W4SeTe7 (Pm)
functional: LDA
remark: doubtful: it includes the strain energy of another functional's geometry
E_form: -0.09 eV per atom